DFT results

[DFT-r2SCAN] CePtBi (F-43m): E(PbFCl-type) − E(this structure) = 253 meV/atom
[DFT-r2SCAN] ZrPdSn (F-43m): E(PbFCl-type) − E(this structure) = 170 meV/atom
[DFT-r2SCAN] half-Heusler SnNiZr: E(PbFCl-type) − E(this structure) = 228 meV/atom